- niobium(III) nitride (Fm-3m), under [111] uniaxial tensile stress: r²SCAN (remark: in r2SCAN the structure is unstable, or nearly so, even before it's strained) shortest interatomic distance d(Nb–N) at the highest stress for pairs that were neighbours before straining 2.54 angstrom, d_max(Nb–N) at peak stress over pairs that are neighbors at zero strain 2.54 angstrom
- gaseous Nb(NMe2)5⁻, doublet, anion of: pentakis(dimethylamido)niobium: ωB97X-D3(BJ) shortest centre–ligand Nb–N bond distance 2.046 angstrom, longest Nb–N distance from the central atom to a ligand 2.123 angstrom, smallest nitrogen–niobium–nitrogen angle 89 degrees, maximum N–Nb–N valence angle 175 degrees
- gaseous Nb(NMe2)5, name: pentakis(dimethylamido)niobium: ωB97X-D3(BJ) shortest centre–ligand Nb–N bond distance 1.980 angstrom, longest Nb–N distance from the central atom to a ligand 2.032 angstrom, smallest nitrogen–niobium–nitrogen angle 85 degrees, maximum N–Nb–N valence angle 157 degrees
- gaseous Nb(NH2)5⁺, doublet, cation of: pentaamidoniobium: ωB97X-D3(BJ) shortest centre–ligand Nb–N bond distance 1.942 angstrom, longest Nb–N distance from the central atom to a ligand 2.352 angstrom, smallest nitrogen–niobium–nitrogen angle 79 degrees, maximum N–Nb–N valence angle 176 degrees